First-principles data

We ran r2SCAN on Ca2RuO5 (I4/mmm) and found that its V/N is 13.2 Å³/atom.
We ran r2SCAN on LaNiB (No. 64) and found that its V/N is 16.9 Å³/atom.
We ran r²SCAN+rVV10 on Ac4AgGeP3 (R3m) and found that its V/N is 29.9 Å³/atom.
We ran r2SCAN on quaternary Heusler MnFeCoGe and found that its V/N is 11.4 Å³/atom.
We ran r²SCAN+rVV10 on AlSn3Sb3 (No. 62) and found that its V/N is 28.5 Å³/atom.
We ran r2SCAN on Nb3C3Sb (No. 123) and found that its V/N is 14.6 Å³/atom.
When MoMn3AlAs4 (No. 6) is calculated with r²SCAN+rVV10, the V/N is 16.6 Å³/atom.
When Ga2RuO6 (No. 136) is calculated with r2SCAN, the V/N is 10.2 Å³/atom.